Simulation summary

## tetragonal ZrOS
G0W0@r2SCAN results
least direct gap by G0W0 from r2SCAN: 1.85 eV
excess of the least direct gap over the band gap by G0W0 from r2SCAN: 0.00 eV

## RbK2Au3P2 [R-3m]
r2SCAN+rVV10 results
calculated band gap: 1.3 eV